- ZrPd8Al2 (C2/m): r²SCAN bare intraband plasma frequency ħω_p 3.74 eV, minimum Drude plasma frequency over polarization directions 3.35 eV, solar energy absorption of an opaque layer 40 %, luminous transmittance of a 10 nm thick film 22 %, spectral width of the indefinite-permittivity range 0.00 eV, average interband ε₂ between 800 and 2500 nm 41